First-principles data

Compound  Case  Theory  VBM depth below vacuum [eV]
molybdenum telluride MoTe2  free-standing 2D crystal, bilayer, one layer rotated by 180°, Te directly above Mo  rev-vdW-DF2  5.03